SrAl<sub>2</sub>C<sub>2</sub> (P-3m1)
functional: LDA (VWN)+SOC
hole conductivity effective mass (directional harmonic mean): 0.462 m₀

Ba<sub>3</sub>BeN<sub>2</sub>O (P4/mmm)
functional: mTASK
hole conductivity effective mass (directional harmonic mean): 0.885 m₀

NaGaS<sub>2</sub> (P-3m1)
functional: r²SCAN
hole conductivity effective mass (directional harmonic mean): 0.585 m₀

chalcopyrite-type CuPN<sub>2</sub>
functional: GGA-PBEsol
hole conductivity effective mass (directional harmonic mean): 1.742 m₀
G<sub>Hill</sub>: 104.4 GPa
polycrystalline Young's modulus (Hill): 271.3 GPa
elastic stiffness constant C<sub>11</sub>: 312.9 GPa
elastic stiffness constant C<sub>12</sub>: 165.1 GPa

ordered IrAsTe<sub>0.5</sub>Se<sub>0.5</sub> (P2<sub>1</sub>)
functional: r²SCAN
hole conductivity effective mass (directional harmonic mean): 0.414 m₀
maximum zone-centre phonon frequency ω<sub>max</sub> of the modelled cell: 267.2 cm^-1
IrAsTe–IrAsSe mixing energy (P213 endmembers as reference): 27.40 meV atom⁻¹

CdHgZnSe<sub>3</sub> (Cc)
functional: r²SCAN
hole conductivity effective mass (directional harmonic mean): 0.163 m₀
maximum zone-centre phonon frequency ω<sub>max</sub> of the modelled cell: 209.0 cm^-1
Cd<sub>2</sub>ZnSe<sub>3</sub>–Hg<sub>2</sub>ZnSe<sub>3</sub> mixing energy (Imm2 endmembers as reference): 1.078 meV atom⁻¹

Be2PAt (I-42d)
functional: r²SCAN
hole conductivity effective mass (directional harmonic mean): 0.334 m₀

RbAuSeS2 (C2/c)
functional: r²SCAN+D3(BJ)-ATM
hole conductivity effective mass (directional harmonic mean): 1.355 m₀

LiYS<sub>2</sub> (P-3m1)
functional: MS2
hole conductivity effective mass (directional harmonic mean): 0.589 m₀

Li2InAlSe4 (I-4)
functional: r²SCAN
hole conductivity effective mass (directional harmonic mean): 0.658 m₀

AuAlSe2 (R-3m)
functional: DFT-LDA
hole conductivity effective mass (directional harmonic mean): 0.502 m₀

MgZn<sub>5</sub>O<sub>6</sub> (P-3m1)
functional: r²SCAN+D4
hole conductivity effective mass (directional harmonic mean): 1.122 m₀

ordered Mo<sub>0.75</sub>W<sub>0.25</sub>S<sub>3</sub> (P1)
functional: HLE17
hole conductivity effective mass (directional harmonic mean): 1.726 m₀

NaInCl4 (I-4)
functional: GGA-PBEsol
remark: doubtful
hole conductivity effective mass (directional harmonic mean): 2.653 m₀

Na<sub>2</sub>Li<sub>2</sub>SnO<sub>4</sub> (C2/m)
functional: HSE
remark: doubtful
hole conductivity effective mass (directional harmonic mean): 1.700 m₀

BaNb<sub>2</sub>O<sub>6</sub> (C2/m)
functional: rev-vdW-DF2
remark: doubtful
hole conductivity effective mass (directional harmonic mean): 1.365 m₀

HfVI6 (P-31m)
functional: r²SCAN+D3(BJ)
remark: not the ground state
hole conductivity effective mass (directional harmonic mean): 1.633 m₀
largest local magnetic moment (spin contribution): 2.670 Bohr magnetons

B<sub>2</sub>NP (P-4m2)
functional: rev-vdW-DF2
hole conductivity effective mass (directional harmonic mean): 0.281 m₀

BeZn<sub>3</sub>SeTe<sub>2</sub>S (Pmm2)
functional: vdW-DF3-opt2
hole conductivity effective mass (directional harmonic mean): 0.246 m₀
BeZn<sub>3</sub>SeTe<sub>3</sub>–BeZn<sub>3</sub>SeS<sub>3</sub> mixing energy (Pmm2 endmembers as reference): 34.96 meV atom⁻¹

MnHfF6 (R-3)
functional: HSE
remark: doubtful
hole conductivity effective mass (directional harmonic mean): 1.633 m₀

LiLaAg<sub>2</sub>P<sub>2</sub> (P-3m1)
functional: r²SCAN
hole conductivity effective mass (directional harmonic mean): 0.233 m₀

NaBiZr<sub>2</sub>O<sub>6</sub> (R3)
functional: MGGAC
hole conductivity effective mass (directional harmonic mean): 3.244 m₀

CuGaSeS (Cc)
functional: GGA-PBEsol
hole conductivity effective mass (directional harmonic mean): 0.231 m₀
G<sub>Hill</sub>: 33.99 GPa
polycrystalline Young's modulus (Hill): 89.08 GPa
maximum zone-centre phonon frequency ω<sub>max</sub> of the modelled cell: 335.3 cm^-1
CuGaSe<sub>2</sub>–CuGaS<sub>2</sub> mixing energy (I-42d endmembers as reference): 4.465 meV atom⁻¹
Hill-averaged Poisson ratio: 0.310

MgPbS<sub>2</sub> (P6<sub>3</sub>mc)
functional: r²SCAN+rVV10
hole conductivity effective mass (directional harmonic mean): 0.919 m₀